{"formula": "CuIn2Ge2N5", "sg": "Cmc21, orthorhombic", "xc": "DFT-r2SCAN", "V/N [Å3/atom]": 13}